{"formula": "B1 SrO", "case": "Na(Sr), in the growth that favours it most", "xc": "r2SCAN with HSE06 band edges", "remark": "further charges may be stable", "formation energy at the VBM for charge state +1 [eV]": 1.59, "formation energy at the VBM for charge state 0 [eV]": 0.98, "formation energy at the VBM for charge state -1 [eV]": 1.81}